Calculated properties

1. N2NbTa in P-6m2: DFT-PBEsol D(E) averaged from about 0.2 eV below to about 0.2 eV above E_F 0.073 states/eV per atom